surface reaction N₂O* → N₂* + O* over Mo(110) in the presence of 2.3 adsorbed acac groups per nm², 1.75 nm² cell, acac: acetylacetonate by RPBE//rev-vdW-DF2 (remark: the layer has a lower arrangement that the search missed; the layer rearranges into a higher form than its reference, and a lower one may exist) → Ea,app (from the gas-phase reactant) -1.49 eV
boron nitride (BN) (space group F4̄3m, cubic), C_{N}, total magnetic moment 0 μB for q = +1 and 1 μB for q = 0 by r²SCAN (remark: one charge would lose its carrier to a band) → ΔQ (+1/0) 0.45 amu^½ Å, maximum atomic displacement between charge states +1 and 0 0.08 angstrom
(111) face of TiN with NH filling all positions of the missing next nitrogen layer, Ga atom (in C2H6Ga; bonded to 2 C, and to 2 N of the surface) of the adsorbed product of the step N-H* + GaMe3 → N-GaMe2* + CH4, θ = 1.08 nm⁻² by r2SCAN on r2SCAN+rVV10 geometries (remark: an idealized termination; the product may have lower forms; the hole is probably overscreened in this small cell) → net Bader charge of the core-ionized gallium atom, core-hole charge included 1.66 e, ΔN_Bader of the adsorbate (core-hole state minus ground state, overestimates charge transfer) 0.55
alpha-quartz silica (space group P3₂21, trigonal), nearest-neighbor Hf_{Si}–B_{Si} pair, lowest-energy configuration for each charge state by HSE (remark: not checked against measurements) → E_f(strained) − E_f(unstrained) for q = -1 at EF = E_VBM, hydrostatic ΔV/V0 = -1.5% 28 meV, E_f(strained) − E_f(unstrained) for q = -1 at EF = E_VBM, hydrostatic ΔV/V0 = +1.5% -30 meV, formation enthalpy change of the defect in charge state -1 with -2% equibiaxial strain in the (001) plane, Fermi energy at the valence-band edge 93 meV, formation enthalpy change of the defect in charge state -1 with +2% equibiaxial strain in the (001) plane, Fermi energy at the valence-band edge -101 meV, E_form(ε = -1%) − E_form(ε = 0), uniaxial σ ∥ [100], q = -1, EF = EV, lowest-energy orientation -35 meV, E_form(ε = +1%) − E_form(ε = 0), uniaxial σ ∥ [100], q = -1, EF = EV, lowest-energy orientation -77 meV
HfSiO4 (space group I41/amd), P on Si's site next to a vacancy of Hf, in its lowest form at each charge by DD-r2SCAN (remark: not checked against measurements) → lowest principal value of the force dipole tensor at defect charge q = -3, Fermi level at the top of the valence band (positive when it dilates the crystal) 9.1 eV, middle of the three eigenvalues of the elastic dipole P, charge state q = -3, Fermi level pinned at the VBM, P > 0 for expansion 13.7 eV, largest principal value of the elastic dipole tensor in charge state -3 with the Fermi level at the VBM (positive for lattice expansion) 13.9 eV
amorphous In-Ga-Zn oxide (In:Ga:Zn = 1:3:6), Zn atom (bonded to 5 O; 3.71 Å from the defect) at interstitial H (charge -1; as H on metal; nearest metals In at 1.8 Å, Zn at 1.9 Å, Zn at 2.5 Å, Zn at 3.0 Å and Zn at 3.0 Å) by LAK on r2SCAN geometries (remark: such values missed their lab check; a learned potential made the glass; usually not the lowest form at this charge) → ⁶⁷Zn quadrupole coupling C_Q (eQV_zz/h) 9.9 MHz
Y₂Si₂O₇ in non-crystalline form, reaction Si-O + NH3 → Si-NH2 + H-O of one molecule with one Si-O bond, for one 1.61 Å Si–O bond chosen for a low-energy transition state, attacked Si bonded to 4 O, leaving O bonded to 1 Si and 2 Y at 120° and 130° to that bond by r2SCAN on r2SCAN+rVV10 geometries (remark: barely checked against measurements; a learned potential made the glass; other bonds change too; probably about 0.2 eV too low, to judge by coupled cluster on molecules; the search is unsure in glasses with a metal; includes the molecule's move from another atom, where it may react more easily; the attacked bond doesn't fully break; a higher saddle may lie on the way) → E_act with respect to the molecule's most favorable state next to the bond 1.48 eV
SiMe3(NMe2) adsorbed on GaAs(100)-(2×2), ending in As dimers with one H each, adsorbed as the whole molecule, 0.78 per square nanometre by RPBE-D3//r2SCAN+rVV10 (remark: not checked against measurements; at best metastable, as a reacted form is lower in r2SCAN+rVV10) → adsorption energy E_ads (negative = exothermic) -0.62 eV
aqueous-phase reaction in which peroxyacetic acid oxidizes the Ge-Ge bond of the germanium model cluster Ge(GeH₃)(OH)F-GeH₃, stepwise oxidation mechanism, 3 additional explicit waters, etchant concentration 1 mol/L by r2SCAN-D4/SMD//B3LYP-D4 (remark: this method missed its lab check; the change with temperature is unreliable; B3LYP-D4 and ωB97M-V disagree, so the saddle may be misplaced; ωB97M-V's barriers for Ge and SiGe are far above those from measured etch rates) → log10 of the pseudo-first-order Eyring rate constant per bond in s⁻¹ at 80 °C and 1 mol/L etchant 4.0
C-type dysprosium oxide, Kᵢ by HSE → minimum K–O interatomic distance in charge state 0 2.41 angstrom
diffusive transport of chlorine along the Σ3[11̄0](111) symmetric tilt GB in rhodium (fcc) by GGA-PBEsol (remark: the same calculation in r2SCAN missed its lab check) → activation energy for diffusion along [11̄0] (including any defect formation energy) 2.63 eV, activation energy for diffusion along [112̄] (including any defect formation energy) 2.63 eV, activation energy in the easiest direction minus the bulk value -0.55 eV, effective boundary activation energy with segregation, Qgb + E_seg, minus the bulk activation energy (lowest-Q direction) -0.64 eV
bare Ir(111), C atom (bonded to O and 2 C, and to Ir of the surface; C-O 1.40 Å, C-C 1.44 to 1.50 Å, C-surface Ir 2.19 Å) of intact adsorbed Ir(acac)3, coverage 0.63 per nm² by RPBE ΔSCF on r2SCAN+rVV10 geometries (remark: not checked against measurements) → core-level C 1s binding-energy shift (relative to C bonded to O and 2 C in gaseous Ir(acac)3, after adding the adsorbate-free surface's work function) -0.19 eV
InF3(01-12), ligand transfer F* + SOCl2 → Cl* + SOFCl, which hands Cl to a top In atom (originally bonded to 6 F), 1.17 nm² cell by RPBE//r2SCAN+rVV10 (remark: not checked against measurements) → adsorption energy E_ads prior to reaction, with negative values for exothermic adsorption 0.24 eV, energy of reaction between the separated reactants and the separated products -0.20 eV, ΔE from separated reactants to adsorbed products, prior to desorption 0.30 eV, E_des of the gaseous product -0.50 eV
a single Cr adatom at a close-packed step of Au(100) by transition-state theory on RPBE with r2SCAN+rVV10's prefactor (remark: the same calculation in r2SCAN+rVV10 missed its lab check on barriers) → hopping rate per path along the step edge, at its foot, at 25 °C 930000 s⁻¹, hopping rate per path along the step edge, at its foot, at 100 °C 2e+07 s⁻¹, hopping rate per path along the step edge, at its foot, at 250 °C 6.8e+08 s⁻¹, hopping rate per path along the step edge, at its foot, at 400 °C 4.8e+09 s⁻¹
O vacancy with added H and F near the a-SiO₂/a-InGaZnO₄ interface, 1.2 angstroms inside the InGaZnO₄ (amorphous) from interface 2 by HISS (remark: one site in one model; the glass itself may hold the carrier; the same calculation in HSE06 missed its lab check) → E(+2/0) − EV, with EV of amorphous InGaZnO₄ 3.32 eV
Ge-O bond breaking by HF(aq) in SiGe modeled as a GeH(SiH₃)₂-OH cluster, 3 additional explicit H₂O, etchant at 1 mol L⁻¹, associative reaction path by LC-ωPBE-D3(BJ)/SMD//B3LYP-D4 (remark: this method missed its lab check) → complexation free energy at 25 °C (reactant complex minus separated reactants) 16.0 kJ mol⁻¹, Gibbs free energy of the first transition state (Ge-F bond formation and 4 H transfers) relative to the separated reactants at 25 °C 60.7 kJ mol⁻¹, relative Gibbs energy of the intermediate adduct (25 °C, separated reactants taken as zero) 8.1 kJ mol⁻¹, product-complex free energy at 25 °C, referenced to the free reactants 9.5 kJ mol⁻¹
InGaZnO4 (space group P2/m), Mg on Zn's site next to N on O's site, with its cations ordered, on the O site with 2 Ga + 2 Zn neighbours at a mean 1.99 Å, net spin 2 μB at charge +3 and 1 μB at charge +2, in a metastable form at charge +3 by DD-r2SCAN (remark: one charge is never the lowest (negative U); the pair isn't bound at some charges; such values missed their lab check) → emission linewidth at 0 K for electron capture by the +3 charge state 0.59 eV
N on O's site near the interface of amorphous Al2O3 on amorphous InGaZnO4, 2.6 Å into the amorphous Al2O3 from interface 2, at a site bonded to 2 Al by HSE (remark: one site in one model) → total spin magnetization in charge state 0 1 Bohr magnetons, d_min of the N atom (bond to Al, q = 0) 1.851 angstrom, IAO-based partial atomic charge on N at total charge 0 -0.75 e, highest Hirshfeld atomic spin density, on N, q = 0 0.75 Bohr magnetons
six-coordinate site of α-AlF₃(011̄2), reaction Al* + F* + Hacac(g) → Al(acac)* + HF(g) at a top Al atom (originally bonded to 6 F), simulation cell with a 1.92 nm² cross-section parallel to the surface by r2SCAN+rVV10 (remark: not checked against measurements) → reaction energy of the ligand uptake step -1.25 eV
Ge-substituted Pca2₁ Hf₀.₇₅Zr₀.₂₅O₂, 6.25% of cation sites, fully relaxed, one Hf₂₃Zr₇Ge₂O₆₄ SQS, uniform shift-across (SA) switching path through Pbcm, O passing through the cation planes by HSE06 on r2SCAN+rVV10 geometries → calculated energy gap (at the transition state) 5.27 eV
Nb₄N₃ (space group I4/mmm, tetragonal), F trapped at a vacancy of Nb, energetically preferred Nb site, 5 Nb and 12 N around F, vacancy creation energy counted, F supplied by F₂ gas, removed Nb transferred to its elemental reservoir by RPBE on rescaled r2SCAN geometries (remark: not checked against measurements) → heat of solution without zero-point correction -1.16 eV, solution energy with zero-point vibrational energy (ZPVE) evaluated at the r2SCAN level -1.15 eV
cubic Sc2O3 (space group Ia-3), Al on Sc's site next to Zr on Sc's site, charge +1, on the Sc site with 6 O at 2.12 Å and the Sc site with 6 O at 2.08 to 2.16 Å by r²SCAN → net atomic charge from Bader analysis for one O atom 3.0 Å from the center of the defect -1.46 e, net atomic charge from Bader analysis for one Sc atom 3.7 Å from the center of the defect 2.07 e, Bader charge of one O atom 3.7 Å from the defect center (lower value of the 2 types at that distance) -1.46 e, partial charge q from Bader analysis of one O atom 3.7 Å away from the defect center, the higher in signed value of 2 types there -1.38 e, net atomic charge from Bader analysis for one Sc atom 3.8 Å from the center of the defect 2.08 e, net atomic charge from Bader analysis for one O atom 3.8 Å from the center of the defect -1.38 e
W2C (space group P-31m), Li migration by the vacancy mechanism, on W's site, paired with a vacancy of W by r²SCAN (remark: not checked against measurements) → solute–vacancy binding enthalpy at 0 K (positive when the pair is bound) 0.19 eV
Ge(100)-(2×1), with one OH and one H on each dimer, and every OH on the same side of the row, I atom (bonded to Ge of the surface) of reacted SiH2I2 (split into H3IO2Si (with H2O2 from the slab, with no bond to the surface), H (on Ge) and I (on Ge)), coverage 0.78 per nm² by r2SCAN ΔSCF on r2SCAN+rVV10 geometries (remark: not checked against measurements; other products may be lower) → I 3d5/2 binding energy minus that of I bonded to Si in gaseous SiH₂I₂ -2.27 eV, initial-state contribution to the I 3d5/2 core-level shift relative to I bonded to Si in gas-phase SiH₂I₂ -0.16 eV, I 3d5/2 BE shift due to final-state effects, referenced to I bound to Si in SiH₂I₂ vapor -2.11 eV
oxygen vacancy in amorphous In–Ga–Sn–O (In:Ga:Sn = 4:1:1), average over sites by DD-PBE0 (remark: a learned potential made the glass; leaves out levels buried in the valence band, so may be too shallow; some of its traps are shallow in r2SCAN, and may ionise in a larger cell) → occupied Kohn–Sham defect level relative to the CBM, q = 0 -1.58 eV
near-interfacial O_i defect in an a-Al₂O₃/a-In₃GaZn₂O₈ stack, 2.5 Å into the amorphous In3GaZn2O8 from interface 2, bonded to 1 Ga + 2 In + 1 Zn at charge +1, bonded to 3 In + 1 Zn at charge -2 by HSE (remark: one site in one model; shallow levels aren't counted; the defect moves or rebonds away from this site) → equilibrium charge state for EF = E_VBM of a-In₃GaZn₂O₈ 1 e, stable charge q with the Fermi energy at the amorphous In₃GaZn₂O₈ conduction-band edge -2 e
a single Cu adatom on two layers of pseudomorphic Ni on Ru(0001) by transition-state theory on r2SCAN+rVV10 with PBEsol's prefactor (remark: not checked against measurements; a lower route may have been missed; a lower site may have been missed; the adatom is metastable, as it's lower once it enters or rearranges the surface; it's partly embedded in the top layer; the added element's arrangement is assumed; the prefactor is assumed, and may be tenfold off) → exchange rate per path with a surface atom at 25 °C 3e+09 s⁻¹, exchange rate per path with a surface atom at 100 °C 1.3e+10 s⁻¹, exchange rate per path with a surface atom at 250 °C 7.1e+10 s⁻¹, exchange rate per path with a surface atom at 400 °C 1.8e+11 s⁻¹
In-Ga-Zn oxide (amorphous, 3:1:1 metal atomic ratio), O atom (bonded to 1 In and 2 Ga; 2.50 Å from the defect) at an O vacancy with one H 2.7 Å away (charge -1; as H on metal; the missing O was bonded to 2 In and 1 Ga; the metals nearest to the vacant site are In at 1.5 Å, Ga at 1.7 Å, In at 2.9 Å, Zn at 3.2 Å and In at 3.3 Å) by r²SCAN (remark: such values missed their lab check; a learned potential made the glass; metals trap two of the electrons, and in HSE06 such forms are almost never as stable as charge +1; includes a lasting rearrangement of the glass) → ¹⁷O quadrupole coupling constant (C_Q) 4.49 MHz, electric field gradient asymmetry parameter 0.47
elementary step Al(C₂H₅)Br* → AlBr* + C₂H₅* on the Al-terminated D0₂₃-ZrAl₃(110) slab by harmonic transition-state theory on r2SCAN+rVV10//rev-vdW-DF2 (remark: the same calculation in rev-vdW-DF2 missed its lab check on barriers) → base-10 logarithm of the forward reaction rate constant in s⁻¹ at 200 °C 8.1, base-10 logarithm of the forward reaction rate constant in s⁻¹ at 300 °C 8.8, base-10 logarithm of the forward reaction rate constant in s⁻¹ at 400 °C 9.3, common logarithm of the rate constant of the back reaction in s⁻¹ per site, at 300 °C and unit coverages 11.9
α-Al₂O₃ (0001) (hydroxylated, bridging OH: 15.3 nm⁻²), N atom (in a molecule with no bond to the surface; bonded to H and 2 Si; donating an H bond to O) of intact adsorbed SiMe3(NHSiMe3), θ = 0.73 nm⁻² by r2SCAN+rVV10 → bond length d(N-H) 1.02 angstrom, bond length d(N-Si) 1.74 angstrom, d(H···O) of the donated H-bond 2.26 angstrom, Δz above the uppermost heavy atom of the adsorbate-free surface 3.1 angstrom
HZO (HfZrO₄) (space group Pc, monoclinic), nearest-neighbor Y_{Zr}–W_{Hf} pair, polar orthorhombic phase, Hf and Zr in alternate (001) planes, charge -1, spin 1, about C1 symmetry, nucleus: O with 1 W at 2.05 Å, 1 Hf at 2.14 Å and 1 Zr at 2.16 Å, 2.05 Å from the atom with the most spin by r2SCAN on HSE06 geometries (remark: in a test radical the isotropic part was over 25% off the all-electron value) → isotropic ¹⁷O HFCC -1.84 MHz, ¹⁷O dipolar hyperfine coupling T (A∥ = a_iso + 2T) 1.95 MHz
a-Si₃N₄ with 4.3 NH₂/nm² and 4.3 NH/nm², C atom (in a molecule with no bond to the surface; bonded to H, 2 C and Ru; one of 8 alike) of intact adsorbed Ru(EtCp)2, θ = 0.86 nm⁻² by r2SCAN ΔSCF on r2SCAN+rVV10 geometries (remark: its lab check passed, but had no case like this; one small patch, and a learned potential made the glass; the surface is metastable, as it has a lower form) → C 1s binding energy (referenced to the vacuum level of the adsorbate-free surface, calibrated to one measured line) 288.92 eV